Calculated properties

Q: What does ωB97M-V/SMD//B3LYP-D4 with 12 explicit outer waters give for the formation of the neutral complex [Ba(C3H2O4)(H2O)6] from [Ba(H2O)9]²⁺ and C3H2O4²⁻ with release of 3 H2O in aqueous solution (ligand, in any protonation state: malonate) (remark: this method missed its lab check; the method's mean absolute error on like measurements is 1.8 log units)?
A: The binding constant expressed as log10 K at 25 °C is 0.9 and the standard Gibbs free energy of reaction at 25 °C is -5.4 kJ/mol.